α-cristobalite SiO2(101) surface with 4.9 single silanol groups per nm², band of the C-H stretch of CH bonded to two C and Hf (10 modes per cell) at the reacting site after the step O-H* + HfCp2Me2 → O-Hf(C5H5)2Me* + CH4, cell area 1.6 nm²; GGA-PBEsol (remark: the product may have lower forms); mean bond length ⟨r⟩ of the stretching bonds: 1.091 Å
pristine (0001) face of beta-Si3N4, band of the C-H stretch of CH3 bonded to two Si (the 3rd highest in wavenumber of 3 such; one mode per cell) at the reacting site after the step SiMe3(NMe2) → SiMe3* + NMe2*, cell area 1.5 nm²; r²SCAN+rVV10 (remark: the product may have lower forms); mean bond length ⟨r⟩ of the stretching bonds: 1.128 Å; bond-parallel Cartesian force constant k∥ between the two bonded atoms: 23.1 eV/Å²
clean Si(001)-2×1, band of the symmetric Si-Cl stretch of Cl bonded to Si (one mode per cell) at the reacting site after the step SiH2Cl2(g) → SiHCl2* + H* (at the two atoms of one dimer (bare Si and bare C)), 2.4 nm² cell; GGA-PBEsol (remark: the product may have lower forms); mean bond length ⟨r⟩ of the stretching bonds: 2.059 Å